r2SCAN predicts that a neutral aluminum vacancy in AlZr4C3 (P63/mmc, No. 194) has a vacancy-induced change in total magnetic moment of 0.00 μ_B.
r2SCAN predicts that a neutral O vacancy in Ba2IrO4 (I4/mmm) has a vacancy-induced change in total magnetic moment of 2.16 μ_B.
r2SCAN predicts that a neutral indium vacancy in InAu3Sb2 (I4/mmm, No. 139) has a vacancy-induced change in total magnetic moment of 0.00 μ_B.
r2SCAN gives a neutral indium vacancy in InYN2 (P3m1, No. 156) a vacancy-induced change in total magnetic moment of 0.00 μ_B.
r2SCAN+rVV10 gives a neutral selenium vacancy in CdYAsSe (C2/m, No. 12) a vacancy-induced change in total magnetic moment of 0.00 μ_B.
r2SCAN gives a neutral O vacancy in MnTi2O6 (P21/c) a vacancy-induced change in total magnetic moment of 0.00 μ_B.
r2SCAN predicts that a neutral cadmium vacancy in Al12Cd4BaTeSe8S12 (Fmm2, No. 42) has a vacancy-induced change in total magnetic moment of 0.00 μ_B.
r2SCAN+rVV10 predicts that a neutral zinc vacancy in ZnNa2H2Te (Pnma, No. 62) has a vacancy-induced change in total magnetic moment of 0.00 μ_B.
r2SCAN gives a neutral Ho vacancy in HoIrSn (P-62m) (remark: 4f moments left out) a vacancy-induced change in total magnetic moment of 0.00 μ_B.
r2SCAN gives a neutral platinum vacancy in Pt8Ce (R32, No. 155) a vacancy-induced change in total magnetic moment of 0.00 μ_B.
r2SCAN gives a neutral nitrogen vacancy in Zr4GeN2 (Cmcm, No. 63) a vacancy-induced change in total magnetic moment of 0.00 μ_B.
r2SCAN+U gives a neutral oxygen vacancy in AlFeLa2O6 (R-3, No. 148) a vacancy-induced change in total magnetic moment of 2 μ_B.